DFT results

DFT-PBEsol gives the Zr2N (100) surface (P42/mnm, no. 136) (5.4 Å film) a surface energy of 2.48 J m⁻².
PBEsol+D3(BJ) gives the (010) surface of InGaN2 (Pmc21) (17.7 Å film) (remark: doubtful: it includes the strain energy of another functional's geometry) a surface energy of 1.86 J m⁻².
PET-OMAD-S+D3(BJ) (machine-learned potential) predicts that the (11-20) surface of CaCd2As2 (P-3m1) (6.7 Å film) has a surface energy of 1.10 J m⁻².
SCAN gives the hcp metallic rhodium (10-11) surface (12.3 Å film) (remark: doubtful: it includes the strain energy of another functional's geometry) a surface energy of 2.27 J m⁻².
SevenNet-0 (machine-learned potential) predicts that the (001) surface of Ni2Ge (Pnma) (10.9 Å film) has a surface energy of 1.42 J m⁻².
DFT (r2SCAN) predicts that a (11-20) slab of titanium monoaluminide (TiAl) (P-6m2, no. 187) (10.1 Å film) (remark: doubtful: it includes the strain energy of another functional's geometry) has a surface energy of 1.56 J m⁻².
PET-OMat-S (machine-learned potential) gives the Hf2PtNiSn2 (11-20) surface (R3m, no. 160) (6.6 Å film) a surface energy of 1.71 J m⁻².
DFT-PBEsol gives the NaPb3 (111) surface (Pm-3m, no. 221) (14.0 Å film) a surface energy of 0.39 J m⁻².
DFT-PBEsol gives the AuScO2 (10-10) surface (P63/mmc, no. 194) (11.2 Å film) a surface energy of 0.78 J m⁻².
DFT-PBEsol predicts that the NbPS (001) surface (Immm, no. 71) (17.8 Å film) has a surface energy of 1.42 J m⁻².
DFT (LDA) gives the PdAuIn4Sb4 (010) surface (C222, no. 21) (11.8 Å film) (remark: doubtful: it includes the strain energy of another functional's geometry) a surface energy of 0.52 J m⁻².
DFT-PBEsol predicts that the WGeSi (110) surface (I4mm, no. 107) (11.5 Å film) has a surface energy of 2.26 J m⁻².
PET-MAD-S 1.6 (machine-learned potential) gives the (11-20) surface of CdZnSSe (R3m) (4.1 Å film) a surface energy of 0.36 J m⁻².
PET-OMat-S (machine-learned potential) gives the InGaAs2 (010) surface (Cm, no. 8) (6.3 Å film) a surface energy of 0.50 J m⁻².
DFT (LDA) gives the AlB3P2As2 (11-20) surface (R3m, no. 160) (3.4 Å film) a surface energy of 0.99 J m⁻².
PET-OMat-S (machine-learned potential) predicts that the CaF2-type cobalt disilicide (311) surface (6.4 Å film) has a surface energy of 1.87 J m⁻².
DFT (r2SCAN) gives the IrSn2 (111) surface (Fm-3m, no. 225) (3.7 Å film) (remark: doubtful: it includes the strain energy of another functional's geometry) a surface energy of 0.85 J m⁻².
DFT (r2SCAN) gives the CoNi2Si6 (10-10) surface (P-3m1, no. 164) (13.1 Å film) (remark: doubtful: it includes the strain energy of another functional's geometry) a surface energy of 1.77 J m⁻².
rigid-ion Morse (force field) predicts that the GeSiO4 (010) surface (P21/c, no. 14) (6.5 Å film) has a surface energy of 1.86 J m⁻².
DFT (r2SCAN) gives the CaF2-type nickel disilicide (111) surface (12.6 Å film) (remark: doubtful: it includes the strain energy of another functional's geometry) a surface energy of 1.13 J m⁻².
DFT (r2SCAN) gives the orthorhombic zinc monoantimonide (001) surface (12.1 Å film) a surface energy of 0.36 J m⁻².
SevenNet-l3i5 (machine-learned potential) gives the Ti2HfCN2 (10-10) surface (P-3m1, no. 164) (8.0 Å film) a surface energy of 2.50 J m⁻².
MACE-MPA-0 (machine-learned potential) predicts that the PdNiGe2 (100) surface (Pmn21, no. 31) (5.3 Å film) has a surface energy of 1.15 J m⁻².
MACE-MPA-0 (machine-learned potential) predicts that the C49 hafnium disilicide (001) surface (7.3 Å film) has a surface energy of 1.85 J m⁻².
DFT-PBE predicts that the TiPtSi2 (100) surface (Pmn21, no. 31) (3.6 Å film) has a surface energy of 1.42 J m⁻².
DFT (r2SCAN) gives the Hf2TiCN2 (11-20) surface (P3m1, no. 156) (6.3 Å film) a surface energy of 3.28 J m⁻².
DFT (r2SCAN) predicts that the LaIr2Si2 (100) surface (I4/mmm, no. 139) (8.3 Å film) (remark: doubtful: it includes the strain energy of another functional's geometry) has a surface energy of 1.69 J m⁻².
MEAM (force field) predicts that the FeNi2 (001) surface (I4/mmm, no. 139) (21.2 Å film) has a surface energy of 2.09 J m⁻².
PET-OMat-S (machine-learned potential) gives the (110) surface of Ca3BN3 (P4/mmm) (5.1 Å film) a surface energy of 0.57 J m⁻².
DFT (LDA) gives the Pb3SSeTe (11-20) surface (P3m1, no. 156) (6.4 Å film) a surface energy of 0.57 J m⁻².
DFT-PBEsol gives the BaSn5 (11-20) surface (P6/mmm, no. 191) (5.3 Å film) a surface energy of 0.45 J m⁻².
DFT (LDA) gives the (11-20) surface of Si2CGe (P3m1) (5.1 Å film) (remark: doubtful: it includes the strain energy of another functional's geometry) a surface energy of 0.83 J m⁻².